{"formula": "Ti2Co2Ir2ZnGa", "sg": "P-4m2", "xc": "r2SCAN", "remark": "metallic, and in good metals electrons carry most of the heat", "Pugh's ratio B/G": 2.67, "speed of longitudinal sound waves [km s⁻¹]": 5.19, "sound velocity v_T (shear mode) [km s⁻¹]": 2.60, "mean acoustic wave velocity [km s⁻¹]": 2.91, "Debye temperature [K]": 365, "theoretical minimum κ_L [W/(m·K)]": 1.0}
{"formula": "Mg2InN", "sg": "R-3m", "xc": "r2SCAN", "remark": "metallic, and in good metals electrons carry most of the heat", "Wiedemann–Franz electronic thermal conductivity at room temperature [W/(m·K)]": 24, "Pugh's ratio B/G": 1.90, "speed of longitudinal sound waves [km s⁻¹]": 5.12, "sound velocity v_T (shear mode) [km s⁻¹]": 2.85, "mean acoustic wave velocity [km s⁻¹]": 3.17, "Debye temperature [K]": 367, "theoretical minimum κ_L [W/(m·K)]": 0.91}
{"formula": "RbNdO2", "sg": "R-3m", "xc": "HSE06", "remark": "4f levels left out", "calculated energy band gap [eV]": 4.84}
{"formula": "KCd(OCN)3", "sg": "Pnma", "xc": "r2SCAN", "calculated direct gap E_g^dir [eV]": 4.77}
{"formula": "BaY2F8", "sg": "I-42m", "xc": "r2SCAN", "density of states effective mass for electrons [mₑ]": 0.56, "CB effective density of states at room temperature [cm^-3]": 1.1e+19, "energy offset of the second conduction band from the first [eV]": 1.05, "density of states effective mass of holes [mₑ]": 36, "N_V (300 K) [cm^-3]": 5.5e+21, "splitting of the top two valence bands [eV]": 0.00}
{"formula": "Li2Ca2BiSb", "sg": "P-6m2", "xc": "r²SCAN shifted to the HSE06 gap + spin-orbit coupling", "ordinary index n_o at 589 nm (E ⊥ c)": 3.78, "n_c(589 nm)": 4.03}
{"formula": "La2Ag3Al", "sg": "Cm", "xc": "r2SCAN", "elastic constant C11 [GPa]": 78.7, "elastic constant C12 [GPa]": 52.7, "elastic constant C13 [GPa]": 49.9, "elastic constant C22 [GPa]": 115, "elastic constant C23 [GPa]": 50.8, "elastic constant C33 [GPa]": 78.9}
{"formula": "ZnFe(CO3)2", "sg": "P-1", "xc": "r²SCAN+U", "B_0 [GPa]": 130}
{"formula": "C8H12CdN10O2", "sg": "Cc", "xc": "r²SCAN+rVV10", "volume per atom [Å^3/atom]": 10.0}
{"formula": "CuC4N10H10Cl2", "sg": "P-1", "xc": "r²SCAN+rVV10", "H 1s PDOS per atom integrated over occupied states": 0.6, "barycentre of the filled part of the H 1s band referenced to the valence band edge E_v [eV]": -6.34, "Cl 3p PDOS per atom integrated over occupied states": 5.6, "barycentre of the filled part of the Cl 3p band referenced to the valence band edge E_v [eV]": -1.63}
{"formula": "K2BeTe2", "sg": "Ibam", "xc": "r²SCAN+rVV10", "B_0 [GPa]": 22}
{"formula": "C32H28N2S4", "sg": "P-1", "xc": "r²SCAN+rVV10", "calculated energy band gap [eV]": 2.85}
{"formula": "Ca8MgCu2", "sg": "C2/m", "xc": "r2SCAN", "C_abs/V of a small sphere in water (400–700 nm) [μm²/μm³]": 60, "C_abs/V of a small sphere in water (700–1350 nm) [μm²/μm³]": 5.1}
{"formula": "Ru2ZrIn", "sg": "Fm-3m", "xc": "r2SCAN", "mean atoms-in-molecules (AIM) charge on Ru [e]": -0.97, "mean atoms-in-molecules (AIM) charge on Zr [e]": 1.59, "mean atoms-in-molecules (AIM) charge on In [e]": 0.36}
{"formula": "Ba5InBr5", "sg": "C2/m", "xc": "r²SCAN+rVV10", "imaginary part of the interband dielectric function at 0.5 eV": 11, "imaginary part of the interband dielectric function at 0.75 eV": 8.6, "imaginary part of the interband dielectric function at 1 eV": 6.9, "imaginary part of the interband dielectric function at 1.25 eV": 6.6, "imaginary part of the interband dielectric function at 1.5 eV": 5.3, "imaginary part of the interband dielectric function at 2 eV": 4.0}
{"formula": "BaNi6Ga12", "sg": "R-3m", "xc": "r2SCAN", "real relative permittivity (n² − k²) at 633 nm": -6.7, "imaginary dielectric function ε_2(633 nm)": 26}
{"formula": "Na2PbHfCl8", "sg": "P2/m", "xc": "r²SCAN+rVV10", "Pb 6s PDOS per atom integrated over occupied states": 2.0, "barycentre of the filled part of the Pb 6s band referenced to the valence band edge E_v [eV]": -6.34, "Pb 6p PDOS per atom integrated over occupied states": 1.2, "Hf 5d PDOS per atom integrated over occupied states": 2.4, "Cl 3p PDOS per atom integrated over occupied states": 5.5, "barycentre of the filled part of the Cl 3p band referenced to the valence band edge E_v [eV]": -2.54}
{"formula": "MgPd2CuGa2", "sg": "P-3m1", "xc": "r2SCAN", "elastic constant C11 [GPa]": 172, "elastic constant C12 [GPa]": 82.0, "elastic constant C13 [GPa]": 38.9, "elastic constant C33 [GPa]": 152, "elastic constant C44 [GPa]": 21.0, "elastic constant C14 [GPa]": -9.4}
{"formula": "Nb2FePt", "sg": "P4/mmm", "xc": "r2SCAN", "spectral width of the indefinite-permittivity range [eV]": 0.00, "average interband contribution to Im(ε) in the 800–2500 nm range": 54}
{"formula": "TlCdVO4", "sg": "P21/m", "xc": "r²SCAN+rVV10", "energy above the convex hull [meV atom⁻¹]": 80, "cohesive energy of the solid [eV atom⁻¹]": 4.71, "mass per unit volume [g/cm3]": 6.18, "E_form (SOC) [eV atom⁻¹]": -1.828}
{"formula": "NiSbF5", "sg": "P-1", "xc": "r²SCAN+U", "mass per unit volume [g/cm3]": 4.68}
{"formula": "YGeSb", "sg": "Cmcm", "xc": "r2SCAN", "volume per atom [Å^3/atom]": 24.2}
{"formula": "NiPdPt2", "sg": "P4/mmm", "xc": "r2SCAN", "E_form [eV atom⁻¹]": -0.06}
{"formula": "NiPtTe4", "sg": "P2/m", "xc": "r²SCAN+rVV10", "mean atoms-in-molecules (AIM) charge on Ni [e]": 0.09, "mean atoms-in-molecules (AIM) charge on Pt [e]": -0.46, "mean atoms-in-molecules (AIM) charge on Te [e]": 0.09}
{"formula": "Hf4RhAg", "sg": "P4/mmm", "xc": "r2SCAN", "imaginary part of the interband dielectric function at 3 eV": 18, "imaginary part of the interband dielectric function at 5 eV": 8.7}
{"formula": "BaCaAgF7", "sg": "P21/c", "xc": "r2SCAN", "elastic constant C44 [GPa]": 25.1, "elastic constant C55 [GPa]": 19.5, "elastic constant C66 [GPa]": 25.9, "elastic constant C15 [GPa]": 2.1, "elastic constant C25 [GPa]": -7.9, "elastic constant C35 [GPa]": 2.7}
{"formula": "Ba2SrCu2", "sg": "P4/mbm", "xc": "r2SCAN", "remark": "metallic, and in good metals electrons carry most of the heat", "Pugh's ratio B/G": 1.95, "speed of longitudinal sound waves [km s⁻¹]": 2.64, "sound velocity v_T (shear mode) [km s⁻¹]": 1.46, "mean acoustic wave velocity [km s⁻¹]": 1.62, "Debye temperature [K]": 147, "theoretical minimum κ_L [W/(m·K)]": 0.29}
{"formula": "CuScSnTe3", "sg": "Cmcm", "xc": "r²SCAN+rVV10", "E_form [eV atom⁻¹]": -0.67}
{"formula": "La3Ni2Rh6Pt", "sg": "R-3m", "xc": "r2SCAN", "real relative permittivity (n² − k²) at 633 nm": -9.7, "imaginary dielectric function ε_2(633 nm)": 28}
{"formula": "Cs4RbK3Br8", "sg": "R-3m", "xc": "HSE06", "calculated E_gap with SO coupling [eV]": 5.36}
{"formula": "BaUMoO6", "sg": "C2/c", "xc": "HSE06", "max abs(m) in Mo atomic spheres [Bohr magnetons]": 0.97, "max abs(m) in U atomic spheres [Bohr magnetons]": 0.10}
{"formula": "HoIr2Si2", "sg": "I4/mmm", "xc": "r2SCAN", "density of states at the Fermi energy including spin-orbit interaction [per eV per atom]": 0.36}